First-principles data

r²SCAN run on InP2S3Sc6 (C2/m) finished: volume = 19.3 Å³ per atom
r²SCAN shifted to the HSE06 gap run on PtSnTe (Pca21) finished: refractive index at long wavelengths = 5.06, electronic permittivity = 25.6, refractive index at 589 nm = 5.47, birefringence at long wavelengths = 0.084, birefringence at 589 nm = 0.395, onset of direct absorption at 1 per μm = 0.55 eV
r²SCAN run on BaFe3Sn6 (Cmcm) finished: volume = 23.5 Å³ per atom
r²SCAN run on BaC2O4·H2O (C2/m) finished: electrons per atom (filled shells, O 2p) = 4.8, band centre from the valence band top (filled shells, O 2p) = -3.20 eV
r²SCAN+rVV10 run on RbSSe2Sn (P-1) finished: nearest neighbours (Se–Se) = 2.39 Å, nearest neighbours (Sn–S) = 2.43 Å, nearest neighbours (Sn–Se) = 2.53 Å, nearest neighbours (Rb–S) = 3.41 Å
r²SCAN run on Y5RuZn4 (P4/mmm) finished: plasma frequency = 3.89 eV, rms Fermi velocity = 4.18 ×10⁵ m/s, resistivity times mean free path = 14.5 ×10⁻¹⁶ Ω m², lowest plasma frequency = 3.57 eV, highest plasma frequency = 4.03 eV, resistivity times mean free path along best axis = 13.6 ×10⁻¹⁶ Ω m²
HSE06 run on K3Mn2S4 (C2/c) finished: computed band gap = 0.00 eV
r²SCAN+rVV10 run on Ag3Cl8Hg2 (C2/m) finished: states at Fermi level with spin-orbit coupling = 0.60 per eV per atom
r²SCAN run on YScRuRh (F-43m) finished: interband ε2 (0.5 eV) = 54, interband ε2 (0.75 eV) = 57, interband ε2 (1 eV) = 23, interband ε2 (1.25 eV) = 19, interband ε2 (1.5 eV) = 15, interband ε2 (2 eV) = 9.3
r²SCAN run on IrZn4 (I4/m) finished: mean interband ε2 from 800 to 2500 nm = 26
r²SCAN run on Ag2CuGeSe4 (I-4) finished: reflectance (450 nm) = 20 %, reflectance (550 nm) = 23 %, reflectance (633 nm) = 23 %, reflectance (650 nm) = 24 %
r²SCAN run on O8Sr2Te3 (C2/c) finished: elastic constant (C44) = 4.1 GPa, elastic constant (C55) = 8.1 GPa, elastic constant (C66) = 9.9 GPa, elastic constant (C15) = 6.4 GPa, elastic constant (C25) = 6.0 GPa, elastic constant (C35) = -6.3 GPa
r²SCAN run on Ra2EuWO6 (Fm-3m) finished: sunlight absorbed by an opaque piece = 84 %, daylight through a 10 nm film = 97 %, mean interband ε2 from 800 to 2500 nm = 4.7
r²SCAN+rVV10 shifted to the HSE06 gap run on AsRb2Tl (P21/m) finished: refractive index at 589 nm (along b) = 2.82, refractive index at 589 nm (at 6° from c) = 2.78, refractive index at 589 nm (nearly perpendicular to the bc plane) = 2.92
r²SCAN run on AuCu6Zn (P-6m2) finished: nearest neighbours (Cu–Cu) = 2.51 Å, nearest neighbours (Cu–Au) = 2.61 Å, nearest neighbours (Cu–Zn) = 2.61 Å
r²SCAN run on Pd2Ag (C2/m) finished: reflectance (450 nm) = 55 %, reflectance (550 nm) = 59 %, reflectance (633 nm) = 61 %, reflectance (650 nm) = 61 %